With rigid-ion Morse (force field), we obtain for Mg3ZnGe2O8 in R-3m a bulk modulus of 173 GPa.
Calculations on Ti₃SrBa₂O₉ in P3m1 with MACE-MPA-0 (machine-learned potential) yield a bulk modulus of 112 GPa.
Calculations on Li2RhAl in F-43m with PET-MAD-S 1.6 (machine-learned potential) yield a bulk modulus of 83 GPa.
With r²SCAN, we obtain for zinc-blende SnC in F-43m a bulk modulus of 136 GPa.
Calculations on LaGa3 in Pm-3m with r²SCAN yield a bulk modulus of 62 GPa.
With DFT-LDA, we obtain for 6R-calcium digermanide a bulk modulus of 58 GPa.
Calculations on ordered Mg₀.₅Zn₀.₅S₀.₇₅Se₀.₂₅ in P3m1 with PET-OMat-S (machine-learned potential) yield a bulk modulus of 58 GPa.
With GGA-PBEsol, we obtain for ScAs in Fm-3m (on the lattice of ScP) a bulk modulus of 131 GPa.
Calculations on Al₂Sc in Fd-3m (in the unit cell of YAl₂) with PET-OMat-S (machine-learned potential) yield a bulk modulus of 58 GPa.
With PET-MAD-S 1.6 (machine-learned potential), we obtain for VZrCN in P4/mmm a bulk modulus of 260 GPa.
With PET-OMAD-S (machine-learned potential), we obtain for Mo₄TaCN₄ in P-6m2 a bulk modulus of 330 GPa.
With SevenNet-0 (machine-learned potential), we obtain for calcium ruthenium trioxide in Cmcm a bulk modulus of 143 GPa.
Calculations on PbSnSi₆ in P-42m with SevenNet-l3i5 (machine-learned potential) yield a bulk modulus of 56 GPa.
Calculations on Ta2WMo3C6 in Cm with PET-OMat-S (machine-learned potential) yield a bulk modulus of 302 GPa.
With AM05, we obtain for barium aluminum niobate in Fm-3m a bulk modulus of 176 GPa.
With PET-MAD-S 1.6 (machine-learned potential), we obtain for Ga₂InP₂Sb in P3m1 a bulk modulus of 59 GPa.